First-principles data

Q: What does r2SCAN meta-GGA give for CuPt-ordered In0.5Al0.5P [R3m] (biaxially strained by -3% in the (0001) plane, cell otherwise fixed)?
A: The strain energy per atom is 26.55 meV atom⁻¹ and the average in-plane normal stress (+ tensile, − compressive) is -6.539 GPa.